Computed values

bixbyite indium sesquioxide, Ga incorporated on the In sublattice adjacent to Mo incorporated on the In sublattice, charge +2, spin 1/2, on the In site with 6 O at a mean 2.19 Å and the In site with 6 O at a mean 2.19 Å, about C1 symmetry, nucleus: In with 6 O at 2.15 to 2.35 Å, 3.36 Å from the atom with the most spin
functional: r2SCAN on HSE06 geometries
quadrupolar coupling constant C$_Q$ of ¹¹⁵In: 195 MHz
spin-up minus spin-down electron count in the atom's Voronoi cell: 0.003 electrons